{"compound": "Cd₃SSeTe", "space_group": "P3m1", "system": "biaxial ε∥ = -1.5%, (0001) plane", "method": "DFT-PBEsol", "volume [A^3/atom]": 28.4}
{"compound": "W3MoS2Se6", "space_group": "Pm", "system": "+1.5% uniaxial strain along [010]", "method": "HSE06@PBE", "calculated electronic band gap [eV]": 1.26}